Formula & Symmetry & Functional & Reflectance at 450 nm [%] & Reflectance at 550 nm [%] & Reflectance at 633 nm [%] & Reflectance at 650 nm [%] \\
\hline
SrCaPdAu & F-43m & r2SCAN & 53 & 61 & 62 & 61 \\
Au4Cu4In & I4/m & r2SCAN & 57 & 58 & 73 & 77 \\
MgCuAu6 & P4/mmm & r2SCAN & 47 & 56 & 85 & 87 \\
Bi4As3S & Pm & r²SCAN+rVV10 & 77 & 76 & 73 & 72 \\
AsGeMo & C2/m & r2SCAN & 50 & 48 & 46 & 45 \\
Mg4PdPt5 & Pmmm & r2SCAN & 56 & 61 & 61 & 61 \\
Al2CrPd & P4/mmm & r2SCAN & 49 & 45 & 49 & 49 \\
Ag2BaCa2In2 & R-3m & r2SCAN & 38 & 62 & 64 & 64 \\
L12 TiZn3 & Pm-3m & r2SCAN & 35 & 40 & 54 & 55 \\
Nb2SnTa & P4/mmm & r2SCAN & 55 & 54 & 55 & 55 \\
BiInSe2 & C2/m & r²SCAN+rVV10 & 42 & 38 & 36 & 36 \\
GaGe4La2Zn3 & P-4m2 & r2SCAN & 60 & 62 & 61 & 61 \\
Cu2GaAl & Pmmn & r2SCAN & 74 & 72 & 69 & 69 \\
Ni2RuSe4 & P-1 & r2SCAN & 45 & 48 & 52 & 52 \\
B5La2Os2Re & C2 & r2SCAN & 44 & 47 & 47 & 47 \\
LaPt2ScZn2 & P-3m1 & r2SCAN & 43 & 53 & 59 & 59 \\
MgPtAu2 & I-4m2 & r2SCAN & 53 & 59 & 63 & 63 \\
SrPdIn & Pbcm & r2SCAN & 55 & 64 & 65 & 65 \\
AlMg & I4_1/a & r2SCAN & 81 & 80 & 78 & 78 \\
Zn6Al & P4/nbm & r2SCAN & 90 & 89 & 88 & 88 \\
MgPd5Y2Zn2 & P4/mbm & r2SCAN & 48 & 61 & 66 & 67 \\
Nb4ZnGe & P4/mcc & r2SCAN & 53 & 56 & 59 & 59 \\
Zr2NbZn & P4/mmm & r2SCAN & 55 & 51 & 51 & 51 \\
LaP2Ru & P2_1/m & r2SCAN & 39 & 44 & 48 & 48 \\
GePt2Y & Pnma & r2SCAN & 49 & 53 & 54 & 53 \\
La4RuS2Se & P2/m & r²SCAN+rVV10 & 35 & 35 & 32 & 33 \\
YW2Si2 & I4/mmm & r2SCAN & 50 & 53 & 48 & 48 \\
Co4Ge6Sc & I-42m & r2SCAN & 49 & 51 & 48 & 48 \\
RhTi2 & Cmcm & r2SCAN & 48 & 54 & 62 & 63 \\
CuRhSr2 & Amm2 & r2SCAN & 44 & 45 & 49 & 49 \\
MgTi2Sn & P4/mmm & r2SCAN & 46 & 49 & 52 & 52 \\
PdTa & P4/nmm & r2SCAN & 55 & 55 & 53 & 53 \\